Simulation summary

When charge-compensated Al/Ge co-doped polar orthorhombic HfO₂ (Pca2_1) with Al on 12.5% and Ge on 6.25% of cation sites and vacancies on 3.12% of O sites (zero external stress, random alloy modelled by one Hf₂₆Al₄Ge₂O₆₂ SQS) is calculated with DFT-LDA (remark: not checked against measurements; the polar phase is strongly distorted), the unit-cell edge length a is 5.151 Å, the b is 4.943 Å and the lattice parameter c is 4.949 Å.

We ran transition-state theory on optB88-vdW//r²SCAN+rVV10 (no better than guessing on published processes) on the initial uptake of MoO2Cl2 after the inhibitor pyridine (100 Pa; a layer with a one-molecule gap in each cell wherever it stays) on bare TiN(100) versus amorphous HfO2 with 6.7 OH per nm² (precursor at 10 Pa) (remark: r2SCAN+rVV10 missed its lab check on sticking probabilities; first steps on ideal surfaces, not a film's selectivity; one patch of a glass that a learned potential made; the limits are for a further step that takes 1 s or no time; this approach missed its lab check on selectivity; uptake on TiN(100) is rough) and found that its log₁₀ of uptake rate on TiN(100) over HfO₂ (lower limit, 250 °C) is -2.0, its log₁₀ of uptake rate on TiN(100) over HfO₂ (lower limit, 400 °C) is -5.6, its log₁₀ of uptake rate on TiN(100) over HfO₂ (lower limit, 550 °C) is -7.8, its upper bound of the log10 uptake-rate ratio of TiN(100) to HfO₂ at 250 °C is 0.0, its upper bound of the log10 uptake-rate ratio of TiN(100) to HfO₂ at 400 °C is 0.0 and its upper bound of the log10 uptake-rate ratio of TiN(100) to HfO₂ at 550 °C is 0.1.

When V_Si–Sb_Si in diamond cubic elemental silicon (charge 0, spin 1/2, about Cs symmetry, nucleus: Si with 4 Si at 2.34 to 2.38 Å, 5.92 Å from the atom with the most spin, mean of 2 alike) is calculated with DD-PBE0 on HSE06 geometries (remark: the ground state is unsure), the local spin population from Voronoi analysis is 0.019 electrons.

We ran ωB97M-V//ωB97X-D3(BJ) on the dissociation of an isolated CH₃CHF molecule into C₂H₃F and H⁻ upon capture of a free electron (parent molecule: 1-fluoroethyl radical) (remark: not checked against measurements) and found that its thermochemical reaction threshold ΔE(0 K) is 0.77 eV.

When an O vacancy near the (0001)-oriented 4H-SiC/Al₂O₃ interface (4.3 Å into amorphous Al₂O₃ from interface 2 (C face, (0001̄), of 4H-SiC), site bonded to 3 Al) is calculated with HSE (remark: one site in one model), the net spin polarization N↑ − N↓ in charge state +2 is 0.00 Bohr magnetons and the minimum aluminum–aluminum separation across the vacancy in the +2 charge state is 3.26 Å.

When the gas-phase reaction AuMe3(C2H4) → AuMe3 + C2H4 is calculated with ωB97M(2)//PBE0-D3(BJ) (remark: this method missed its lab check), the BDE at 298 K is 86.3 kJ mol⁻¹.

When an O atom (bonded to 2 In and 2 Zn; 3.56 Å from the defect) at an O vacancy holding two H (charge +2; as one H on metal and a hydroxyl; the missing O was bonded to 3 In and 1 Zn; nearest metals In at 1.9 Å, In at 2.3 Å, Zn at 2.6 Å, In at 2.8 Å and In at 3.4 Å) in amorphous In-Ga-Zn-O (In:Ga:Zn = 10:1:1) is calculated with LAK on r²SCAN geometries (remark: such values missed their lab check; a learned potential made the glass), the oxygen-17 quadrupolar coupling C_Q is 1.98 MHz.

We ran RPBE ΔSCF on r²SCAN+rVV10 geometries on a surface Si atom (bonded to H, Si and 4 Ti; level with the adsorbate-free surface's top heavy atom) beside reacted trisilylamine (split into H8NSi3 (on Si and Ti) and H (on Si and Ti)) on bare C54-TiSi2(001) (coverage 0.64 per nm²) (remark: its lab check passed, but had no case like this; the thin slab distorts; the surface is metastable, as it has a lower form; other products may be lower) and found that its Si 2p3/2 core-electron binding energy (CEBE) from EF on a scale anchored to one measured line is 99.55 eV and its Si 2p3/2 core-level shift with respect to the substrate line is 0.47 eV.

We ran ωB97M-V/SMD//B3LYP-D4 with 12 explicit outer waters on [Co(C₂H₃N₃)(OH)(H₂O)₄]²⁺(aq) (octahedral, singlet, ligand bound by 1 ring N, protonated at ring N; ligand, in any protonation state: 1,2,4-triazole) and found that its combined IAO charge of all outer-sphere H2O molecules is 0.48 e.

When the reaction Si-F + H2O → Si-OH + HF of one molecule with one Si-F bond in FSG (SiOF) with 7 at.% F (modeled as Si₃₆F₈O₆₈) (cleavage of one 1.58 Å bond chosen for a low-lying transition state, between an attacked Si bonded to 1 F and 3 O and a leaving F bonded to 1 Si) is calculated with r²SCAN+rVV10 (remark: the glass is a bond-switching model), the zero-point vibrational energy correction for the pre-reactive complex with respect to the separated molecule and glass is 0.13 eV, the ZPE correction to the TS energy (relative to the gas-phase molecule and the empty glass) is 0.03 eV and the zero-point energy correction to the energy of reaction (from the gas-phase molecule and the empty glass, with the by-product released as free gas) is 0.00 eV.

When the reaction Ru(tmm)(CO)3 → Ru(tmm)(CO)2* + CO* (Ru(tmm)(CO)3 = tricarbonyl(trimethylenemethane)ruthenium) at a full inhibitor layer of bis(dimethylamino)dimethylsilane (bound by SiMe2(NMe2)2 → SiC4H12N* + C2H6N*; 1.1 per nm²) on pristine (100) surface of TiN (1.78 nm² periodic slab, gas held at 10 Pa) is calculated with transition-state theory on optB88-vdW//r²SCAN+rVV10 (remark: not checked against measurements; its electronic state is in doubt; no saddle was found; the product can fall back, so it assumes a further step that takes 1 s; the products lie above the transition state; with estimated vibrations), the log10 of the net rate per site in s⁻¹ at 150 °C, ignoring competing reactions is -15.5, the log10 of the net rate per site in s⁻¹ at 250 °C, ignoring competing reactions is -15.1 and the log10 of the net rate per site in s⁻¹ at 350 °C, ignoring competing reactions is -14.8.

When B2 ScAg in Pm3̄m (r2SCAN lattice parameters and atomic positions) is calculated with LAK + Boltzmann transport with a constant mean free path (remark: the same calculation in r2SCAN missed its lab check), the effective carrier density derived from the magnitude of the averaged Hall coefficient at 295 K is 11.3 ×10²² cm⁻³ and the μH/λ at 295 K (mean free path λ in nm) is 0.578 cm2/V·s.

When the gas-phase dissociation SbH2(NMe2) → SbH(NMe2) + H is calculated with B2GP-PLYP-D3(BJ)//ωB97X-D3(BJ) (remark: not checked against measurements), the BDE(0 K) is 2.55 eV.

We ran PBE0-D3(BJ)/SMD//B3LYP-D4 on the aqueous cleavage of the Si-Si bond of SiH-Si across the dimer of a nine-atom cage cut from Si(100) and capped with H (a cluster model of silicon) by HF (3 further explicit waters, etchant at 1 mol/L, direct path with no adduct) (remark: this method missed its lab check; rough, as its top isn't a saddle) and found that its effective activation Gibbs energy at 25 °C (maximum rise above the lowest preceding minimum, reactants included) is 102.2 kJ mol⁻¹ and its log₁₀(k_TST/s⁻¹) per bond (25 °C, [etchant] = 1 M) is -5.1.

We ran r²SCAN on cubic CaF₂ (calcium difluoride) in Fm3̄m (C1 fluorite lattice, fully relaxed shear along [100] on the (001) plane) (remark: not checked against measurements; approximate; only a few wavevectors were tested) and found that its true stress at the onset of the first instability (soft phonon mode) is 7.27 GPa and its γ_eng at first instability is 21.0 %.

We ran RPBE//r²SCAN+rVV10 on the reaction In* + 3 F* + NH3(g) → In vacancy + InF3(NH3)(g) at a top In atom (originally bonded to 3 O and 3 F) on fluorinated bixbyite In2O3(111), with 3.4 F per nm² (1.78 nm² cell) (remark: not checked against measurements) and found that its overall reaction energy per atom removed is 2.70 eV.